monoclinic GaAl2Sb3 (Cc) was studied in strained cells' stresses (r2SCAN+rVV10), where its input longitudinal modulus for the AMSET calculation equals 101 GPa.
Within r2SCAN+rVV10, the (10-10) surface of trigonal Sb2As (P-3m1) is found to have a WF of 4.56 eV.
orthorhombic Sc2SiSe (Cmcm) was studied in DFT-r2SCAN, where its E_f equals -1.37 eV atom⁻¹.
CdB4N4 (P-6m2) was studied in DFT-r2SCAN, where its lowest principal plasma energy equals 0.13 eV, its principal plasma energy ratio ħω_p,mid/ħω_p,max equals 1, its integrated solar absorptance A_sol of an optically flat surface equals 65 %, its visible light transmittance of a film 10 nm thick equals 67 %, its plasmonic quality factor −ε1/ε2 at 633 nm equals 0.15 and its 633 nm reflectivity equals 40 %.